GaAsSb (Sb fraction 0.9375)/AlGaSb (Al fraction 0.75) on GaSb(001) was studied in HSE06 with spin–orbit coupling, where its CBO (second layer − the first layer) equals 0.530 eV, its VBO (first layer − the second layer) equals 0.320 eV, its theoretical energy gap of the first layer equals 0.500 eV and its theoretical energy gap of the second layer equals 1.35 eV. Within HSE06 with spin–orbit coupling, In0.125Al0.75Ga0.125N/AlN on AlN(10−10) is found to have a CBO (second layer − the first layer) of 0.926 eV, a theoretical energy gap of the first layer of 4.23 eV and a theoretical energy gap of the second layer of 5.64 eV. Within a dielectric-dependent hybrid with spin–orbit coupling, PbTi0.25Ge0.75O3/NaSbO3 on LSAT(001) (remark: this method failed a lab check: barrier for electrons) is found to have a CBO (second layer − the first layer) of -0.950 eV. Within HSE06 with spin–orbit coupling, GaAsP (P fraction 0.1875)/AlAs on GaAs(001) is found to have a CBO (second layer − the first layer) of -0.0131 eV, a VBO (first layer − the second layer) of 0.525 eV, a theoretical energy gap of the first layer of 1.46 eV and a theoretical energy gap of the second layer of 1.97 eV.